Calculated properties

RPBE//rev-vdW-DF2 run on reaction Ru(CH3)Cp(CO)2(g) + 3 N2H4(g) → Ru(s) + 6 HCN(g) + 2 CO(g) + 7 H2(g) (remark: this method missed its lab check, putting depositions too far uphill) finished: electronic reaction energy = 7.36 eV, reaction free energy with each gas at 1 bar (200 °C) = -1.95 eV, reaction free energy with each gas at 1 bar (300 °C) = -3.48 eV, reaction free energy with each gas at 1 bar (400 °C) = -5.02 eV
RPBE//rev-vdW-DF2 run on reaction Ir(CH2CHCHCH2)Cp(g) + 9 NH3(g) → Ir(s) + 9 HCN(g) + 29/2 H2(g) (remark: this method missed its lab check, putting depositions too far uphill) finished: electronic reaction energy = 16.59 eV, reaction free energy with each gas at 1 bar (200 °C) = 4.64 eV, reaction free energy with each gas at 1 bar (300 °C) = 2.84 eV, reaction free energy with each gas at 1 bar (400 °C) = 0.99 eV
r²SCAN+rVV10//rev-vdW-DF2 run on reaction MoH2(EtCp)2(g) + 9 CH3OH(g) → Mo(s) + 9 CO(g) + 14 CH4(g) (remark: this method missed its lab check, putting depositions too far uphill) finished: electronic reaction energy = 0.43 eV, reaction free energy with each gas at 1 bar (200 °C) = -9.55 eV, reaction free energy with each gas at 1 bar (300 °C) = -11.36 eV, reaction free energy with each gas at 1 bar (400 °C) = -13.14 eV
r²SCAN+rVV10//rev-vdW-DF2 run on reaction Rh(CH2CHCH2)3(g) + 3/2 CH3OH(g) → Rh(s) + 3/2 HCHO(g) + 9/2 C2H2(g) + 9/2 H2(g) (remark: this method missed its lab check, putting depositions too far uphill) finished: electronic reaction energy = 12.60 eV, reaction free energy with each gas at 1 bar (200 °C) = 5.76 eV, reaction free energy with each gas at 1 bar (300 °C) = 4.62 eV, reaction free energy with each gas at 1 bar (400 °C) = 3.46 eV
r²SCAN+rVV10//rev-vdW-DF2 run on reaction Ni(dmap)2(g) + SiHCl3(g) + H2(g) → NiSi(s) + CH3N(CH3)CH2C(CH3)O(g) + CH3CHCH2(g) + CH3NCH2(g) + 3 HCl(g) + H2O(g), dmap: 1-dimethylamino-2-propoxide (remark: this method missed its lab check, putting depositions too far uphill) finished: electronic reaction energy = 3.33 eV, reaction free energy with each gas at 1 bar (200 °C) = -0.48 eV, reaction free energy with each gas at 1 bar (300 °C) = -1.21 eV, reaction free energy with each gas at 1 bar (400 °C) = -1.94 eV
rev-vdW-DF2 run on reaction 3 Al(CH3CH(CH2)CH3)3(g) + Ti(C6H6)2(g) → Al3Ti(s) + 2 C6H6(g) + 9 CH3C(CH2)CH3(g) + 9/2 H2(g) (remark: this method missed its lab check, putting depositions too far uphill) finished: electronic reaction energy = 4.74 eV, reaction free energy with each gas at 1 bar (200 °C) = -4.48 eV, reaction free energy with each gas at 1 bar (300 °C) = -6.13 eV, reaction free energy with each gas at 1 bar (400 °C) = -7.79 eV
optB88-vdW//rev-vdW-DF2 run on reaction MoF₅(g) + 13/8 Si₂H₆(g) → MoSi₂(s) + 5/4 SiF₄(g) + 39/8 H₂(g) (remark: this method missed its lab check, putting depositions too far uphill) finished: electronic reaction energy = -7.25 eV, reaction free energy with each gas at 1 bar (200 °C) = -8.69 eV, reaction free energy with each gas at 1 bar (300 °C) = -8.96 eV, reaction free energy with each gas at 1 bar (400 °C) = -9.24 eV
rev-vdW-DF2 run on reaction 6 Al(CH3CH(CH2)CH3)3(g) + Ru(chd)(CO)3(g) → RuAl6(s) + C6H6(g) + 9 CH3CH(CH3)CH3(g) + 9 CH3C(CH2)CH3(g) + 3 CO(g) + H2(g), chd: 1,3-cyclohexadiene (remark: this method missed its lab check, putting depositions too far uphill) finished: electronic reaction energy = 0.25 eV, reaction free energy with each gas at 1 bar (200 °C) = -11.84 eV, reaction free energy with each gas at 1 bar (300 °C) = -14.16 eV, reaction free energy with each gas at 1 bar (400 °C) = -16.46 eV